At the rVV10 level, Mo2VReS8 (Imm2) shows a volume of 18.2 Å³/atom.
According to DFT (PBEsol), Cs2BaZnCdS4 (Cm) has a volume of 30.1 Å³/atom.